Ta$_4$CoAl (space group P4/mcc), neutral Ta vacancy, 24-atom cell
functional: r²SCAN+rVV10
density of states within about 0.4 eV of the Fermi energy: 0.798 states/eV per atom